HfO2 (space group Pca21), F on O's site next to a vacancy of O, charge 0, spin 1/2, on the O site with 3 Hf at a mean 2.10 Å and the O site with 4 Hf at a mean 2.18 Å, about C1 symmetry, nucleus: Hf with 7 O at 2.03 to 2.26 Å, 5.9 Å from the atom with the most spin by r2SCAN on HSE06 geometries (remark: the electron may be partly the host's own) => spin density integrated over the atom's Voronoi cell 0.004 electrons
low-cristobalite SiO₂(101) carrying 4.9 single (Q³) SiOH groups per 100 Å², reaction O-Hf(OiPr)3* → O-Hf(OH)(OiPr)2* + MeCH=CH2 (alkene elimination; following O-H* + Hf(OiPr)4 → O-Hf(OiPr)3* + iPrOH; the grafted Hf is bonded to one O and one OH of the surface), periodic cell with a 1.63 nm² cross section by HSE06-D3(BJ)//r2SCAN+rVV10 with a ωB97M-V cluster correction (remark: not checked against measurements) => ΔE_rxn (to separated products) 0.97 eV, ΔE_rxn to the adsorbed products, prior to product desorption 0.44 eV, ΔE for desorption of the volatile product 0.53 eV